Compound  Symmetry  Method  E<sub>form</sub> [eV/atom]
Na<sub>6</sub>Sn<sub>2</sub>(BO<sub>3</sub>)<sub>4</sub>(SO<sub>4</sub>)  Fd-3  r2SCAN  -2.21